{"compound": "InGaZnO₄ quenched into the amorphous state at 270 K ps⁻¹", "system": "O atom (neighbours Zn at 1.88 Å (which has 4 O), Zn at 1.96 Å (4 O), Zn at 2.00 Å (3 O), Zn at 2.02 Å (4 O); 3.57 Å from the defect) at an O vacancy holding one H (charge -1; as H on metal; the missing O was bonded to 1 In, 1 Ga and 2 Zn; nearest metals Zn at 1.7 Å, Zn at 1.8 Å, Ga at 1.8 Å, In at 2.6 Å and Zn at 3.3 Å)", "method": "r2SCAN ΔSCF", "remark": "not checked against measurements; a learned potential made the glass; it may ionize in a larger cell; metals trap two of the electrons, and in HSE06 such forms are almost never as stable as charge +1; without the cell's charged background, about 0.2 eV higher per unit of positive charge", "core-level O 1s binding-energy shift (relative to its element's mean in the defect-free film) [eV]": -0.40}
{"compound": "silanol-terminated SiO₂ (α-cristobalite, (101) face) with 4.9 single ≡Si–OH sites per nm²", "system": "O atom (in C4H15HfN2O3Si; bonded to Si and Hf; accepting an H bond from O) of the adsorbed product of the step Hf-O-H* + SiH(NMe2)3 → Hf-O-SiH(NMe2)2* + HNMe2 (earlier: HfCl4 binds at O-H and loses Cl as HCl, then H2O replaces the grafted group's Cl with OH, releasing HCl (three times)), coverage 0.61 per nm²", "method": "HSE06 ΔSCF on r2SCAN+rVV10 geometries", "remark": "not checked against measurements; the product may have lower forms", "core-level O 1s binding-energy shift (relative to O bonded to 2 H in gaseous H2O) [eV]": -3.16}
{"compound": "Si(100)-(2×1) with two H atoms per dimer, one at each end", "system": "O atom (in CO2; bonded to C, and to Si of the surface) of reacted CO2 (inserted into a surface Si-Si bond), coverage 0.85 per nm²", "method": "PBEsol ΔSCF on r2SCAN+rVV10 geometries", "remark": "not checked against measurements; other products may be lower", "core-level O 1s binding-energy shift (relative to O bonded to C in gaseous CO2) [eV]": -4.60}
{"compound": "SiO2 on Si(111)", "system": "O atom (bonded to 1 H at 0.96 Å and 1 Si at 1.62 Å with an angle of 118°; 4.5 Å into the amorphous SiO2 from the interface) in a stack", "method": "HSE06 ΔSCF", "remark": "atoms' shifts narrowly missed their lab check; one small model of the interface", "core-level O 1s binding-energy shift (relative to the mean line inside the amorphous SiO2) [eV]": 0.42}